First-principles data

[GGA-PBEsol] LaO8Ta2Y in C2, #5, -1% isotropic strain within the (001) plane: effective mass of electrons = 1.36 mₑ
[r²SCAN] Lu6O12Te in R-3, #148, with the lattice vectors of Bi6TeO12: elastic Debye temperature θ_D = 325.4 K
[GGA-PBEsol] Co3Cr in I4/mmm, #139 (remark: doubtful): a-axis lattice constant = 3.447 angstrom, cell length c = 6.883 angstrom, density = 9.290 g/cm³, average nearest-neighbor distance ⟨d_NN⟩ = 2.436 angstrom
[HSE] Sr2Ca2Sb2Se in I4/mmm: a-axis lattice constant = 5.324 angstrom, cell length c = 17.23 angstrom, density = 3.930 g/cm³, average nearest-neighbor distance ⟨d_NN⟩ = 2.964 angstrom
[r²SCAN] In4AlN5 in Cm, -1.5% biaxial strain in the (001) plane: cell volume per atom = 14.2 Å³/atom
[r²SCAN] CoPdSn6 in R-3, #148: softest optical mode frequency at q = 0 (negative if unstable) = 23.18 cm⁻¹
[MACE-MPA-0 (machine-learned potential)] Ge4Ru3 in C2/m, #12: cell volume per atom = 16.7 Å³/atom
[DFT-LDA] Hf2S8TiV in P-3m1, #164: largest local spin magnetic moment μ_spin = 1.029 μB